Calculated properties

cubic CsGeCl$_3$ (cesium germanium chloride) in No. 221, in the CsGeBr$_3$ lattice by AM05 → incompressibility 14 GPa
Co2MoVAs4 in P-6m2 by PET-OMat-S (machine-learned potential) → incompressibility 143 GPa
LiIn in Pm-3m by PBE → incompressibility 33 GPa; vs observed: bulk modulus = 46 GPa (β-brass type, high-pressure phase, zero-pressure value from compression data)
monoclinic Al$_2$Sc$_5$N$_7$ in No. 12 by SevenNet-l3i5 (machine-learned potential) → incompressibility 206 GPa
monoclinic NiCo$_7$Ta$_4$ in No. 12 by PET-OMat-S (machine-learned potential) → incompressibility 216 GPa
Ga6Al2NAs7 in P3m1 by GFN1-xTB (tight binding) → incompressibility 62 GPa
cubic HfN (hafnium nitride) in No. 225, in the TiN lattice by PET-MAD-S 1.6 (machine-learned potential) → incompressibility 550 GPa; vs observed: unstrained HfN (rock salt, Fm-3m): bulk modulus = 306 GPa (from single-crystal elastic constants)
cubic SnK$_4$S$_4$ in No. 215 by PBE → incompressibility 16 GPa
hexagonal CuH (copper hydride) in No. 186 by PBE+D3(BJ) → incompressibility 127 GPa; vs observed: bulk modulus = 72.5 GPa (298 K, DAC XRD compression)
monoclinic Al$_4$GaInN$_6$ in No. 8 by SevenNet-l3i5 (machine-learned potential) → incompressibility 177 GPa
CsCl-type SiRu in No. 221, in the AlRu lattice by PBEsol → incompressibility 198 GPa
monoclinic In$_2$Al$_3$P$_3$Sb$_2$ in No. 8 by PET-OMAD-S (machine-learned potential) → incompressibility 61 GPa